Computed values

* orthorhombic CoOs (No. 51): r2SCAN bulk modulus 299 GPa
* orthorhombic SiSe (No. 36): r2SCAN+D4 lattice thermal conductivity in r2SCAN with dispersion forces at 300 K in the best direction 15.1 W/(m K)
* In4Bi3As (Pm-3m): r2SCAN+rVV10 volume 28.4 Å³ per atom
* orthorhombic LiIr3 (No. 44), (001) facet: r2SCAN surface energy 2.34 J/m²
* pyroxene-type BiGaO3, (001) facet: r2SCAN+rVV10 surface energy 0.84 J/m²
* LaBi5O9 (Cm): r2SCAN+rVV10 net magnetic moment 0.00 μB per atom
* tetragonal MoRu8 (No. 139), (211) facet: r2SCAN work function 4.44 eV
* I-Cu2WS4 (I-42m): a thermal average over PBEsol's bands (fitted to HSE06's, with spin-orbit coupling) electrons' conductivity mass on HSE06's bands 1.924 mₑ
* hexagonal YRu3B2 (No. 191), (30-31) facet: r2SCAN work function 4.04 eV
* Th4Ge3S (I4/mmm): r2SCAN+rVV10 volume 27.0 Å³ per atom
* hexagonal La2Si3O9 (No. 176): r2SCAN bulk modulus 60 GPa
* monoclinic ZnGeAsP (No. 9): G0W0 from r2SCAN (with r2SCAN's spin-orbit coupling added) theoretical least direct gap by G0W0 with spin-orbit coupling 1.66 eV, theoretical excess of the least direct gap over the band gap by G0W0 with spin-orbit coupling 0.02 eV
* tetragonal Ca4ZnO5 (No. 79): TASK theoretical excess of the least direct gap over the band gap in TASK 0.10 eV
* tetragonal Sr4OF6 (No. 137): r2SCAN net magnetic moment 0.00 μB per atom
* orthorhombic KAgCd (No. 74): r2SCAN net magnetic moment 0.00 μB per atom
* La4SbTe2 (I-42d): PBEsol net magnetic moment 0.00 μB per atom